Computed values

zinc-blende gallium phosphide (space group F-43m, #216), V_P, charge state +3
functional: DFT-PBEsol
remark: a lower structure may have been missed; this charge state may not be the stable one
distance from the vacant site to Ga (the 4 nearest Ga): 2.88 Å